Simulation summary

formula & space group & system & theory & remark & result \\
\hline
Li2 S4 Sc1 Ta1 & P2/m, monoclinic & - & PET-OMAD-S (machine-learned potential) & - & minimum optical phonon frequency ω_min at the Γ point (imaginary modes negative) 119.3 cm⁻¹ \\
Mo3Re7 & P3m1 & at 5 GPa & PBEsol & - & a 2.740 Å; length of lattice vector c 22.55 Å; crystallographic density D_x 18.02 g/cc; average nearest-neighbor distance 2.708 Å; shortest Mo–X distance (X in the first shell) 2.740 Å; longest Mo–X distance (X = first-shell neighbor) 2.873 Å \\
Co3 Ni1 Si4 & R3, rhombohedral & +2% biaxial strain parallel to (11-20) & PBEsol & - & cell volume per atom 10.9 Å^3/atom \\
Ag3 Br1 Cl2 & P-6m2, hexagonal & - & PBE+D3(BJ) & - & CBM effective mass 0.23 mₑ \\
Cd1 Mg1 Te2 & P3m1, trigonal & +0.8% biaxial strain parallel to (0001) & PBEsol & doubtful & average ε_∞ 6.952; direction-averaged n(0) 2.637 \\
Mo2S3Se & P3m1 & -1% uniaxial strain along [0001] & GW (G0W0 from PBE) & doubtful & computed E_g^dir 1.813 eV \\
Al4 As3 P1 & Amm2, orthorhombic & - & HSE06@PBE & - & computed bandgap 1.98 eV \\
Al1 Pt1 & P3m1, trigonal & - & LDA & - & electronic density of states near the Fermi level (within about 0.2 eV) 0.387 states/eV per atom \\
B2 TiCu & - & P4/mmm before relaxation & PBE & doubtful & electronic density of states near the Fermi level (within about 0.2 eV) 0.758 states/eV per atom; electron spin polarization in an energy window around E_F -7.15 % \\
Si2 Ta1 Zr1 & Pmmm, orthorhombic & - & PET-OMAD-S (machine-learned potential) & - & G_Hill 54.06 GPa; modulus of elasticity (Hill average) 145.2 GPa; Poisson's ratio from the Hill-averaged bulk and shear moduli 0.343; v_L (polycrystal) 5.228 km/s; polycrystalline shear wave velocity 2.554 km/s; Debye temperature from elastic constants 335.9 K \\
In2AlN2As & Pm & - & rVV10 & - & electronic density of states near the Fermi level (within about 0.4 eV) 0.120 states/eV per atom \\
Ac2 Sn1 Zn1 & Fm-3m, cubic & +0.5% biaxial strain parallel to (001) & MACE-MPA-0 (machine-learned potential) & without LO-TO splitting & highest optical phonon frequency at Γ 101 cm⁻¹ \\